At the ωB97M-V/SMD//B3LYP-D4 level, the aqueous cleavage of the Si-H bond of SiH-H on an edge of a ten-atom cage cut from silicon and capped with H, as on a (100) face (a cluster model of silicon) by HF2⁻ (3 further explicit waters, etchant at 1 mol/L, associative path) (remark: this method missed its lab check) shows an electronic energy of TS1 (Si–F bond formation and 2 H transfers) relative to the separated reactants of 11.7 kJ mol⁻¹ and an electronic energy of the intermediate adduct with respect to the isolated reactants of -6.4 kJ mol⁻¹.

According to ωB97M-V/SMD//B3LYP-D4, HF etching of the Si–O bond of Si(CH₃)₂–O in the cyclic cluster Si(CH₃)₂O(SiH₂O) modelling a low-k organosilicate, in aqueous solution (3 additional explicit water molecules, 1 M etchant, associative mechanism) (remark: this method missed its lab check; a structure keeps a stray imaginary mode) has an Eel(TS1) − Eel(separated reactants) for Si–F bond formation with H transfer of -12.0 kJ mol⁻¹, an electronic energy of the intermediate adduct with respect to the isolated reactants of -30.8 kJ mol⁻¹ and an electronic energy of TS2 (Si-O bond cleavage) relative to the separated reactants of -25.0 kJ mol⁻¹.

According to ωB97M-V/SMD//B3LYP-D4, the aqueous oxidation of the Si-Si bond of SiH2F-SiH3 (a cluster model of silicon) by ClO⁻ (3 further explicit waters, etchant at 1 mol/L, multistep oxidation) (remark: this method missed its lab check; no saddle was found, so a constrained structure stands in for it) has an electronic energy change from the separated reactants to the first transition state (forming the Si-O bond) of -21.2 kJ mol⁻¹.

At the ωB97M-V/SMD//B3LYP-D4 level, Al–N bond cleavage in Al(OH)₂(H₂O)-NHAl(OH)₂(H₂O) (a cluster model of AlN) by HF₂⁻ in aqueous solution (3 added explicit waters, c(etchant) = 1 mol/L, via initial addition of the new group to the metal) (remark: this method missed its lab check; includes the metal's uptake of water; the metal may hold too few waters; forms with a further bridge, which can be much lower, were left out) shows an electronic energy change from the separated reactants to the first transition state (forming the Al-F bond) of -79.9 kJ mol⁻¹, an electronic energy of intermediate I1 (bond retained, non-aqua ligand newly attached to the metal) measured from the separated-reactant limit of -137.5 kJ mol⁻¹ and an electronic energy at the second saddle point (forming Al···F bond) with the separated reactants taken as zero of -116.1 kJ mol⁻¹.

According to ωB97M-V/SMD//B3LYP-D4, Si–N bond cleavage in the silicon nitride cluster model Si(NH₂)F₂-NHSiH₃ by HF with H₃PO₄ in aqueous solution (1 M pre-complexed etchant, +3 explicit H2O, associative route) (remark: this method missed its lab check; no saddle was found, so a constrained structure stands in for it) has an Eel(TS1) − Eel(separated reactants) for Si–O bond formation with H transfer of -14.1 kJ mol⁻¹ and a ΔE_elec of TS4 (Si–O cleavage) vs. separated reactants of -109.7 kJ mol⁻¹.

According to ωB97M-V/SMD//B3LYP-D4, Ge-Ge bond cleavage in Ge(GeH₃)₃-GeH₃ (a cluster model of germanium) by NH₂O⁻ in aqueous solution (adduct-free direct pathway, 1 M etchant, 3 added explicit waters) (remark: this method missed its lab check; no saddle was found, so a constrained structure stands in for it) has an electronic energy of the first transition state relative to the separated reactants (Ge-O forms and Ge-Ge breaks) of 37.7 kJ/mol.

According to ωB97M-V/SMD//B3LYP-D4, Ge-Ge bond cleavage in Ge(OH)F₂-GeH₃ (a cluster model of germanium) by HF₂⁻ in aqueous solution (3 additional explicit water molecules, 1 M etchant, associative mechanism) (remark: this method missed its lab check; no saddle was found, so a constrained structure stands in for it) has an electronic energy change from the separated reactants to the first transition state (forming the Ge-F bond) of -34.8 kJ mol⁻¹.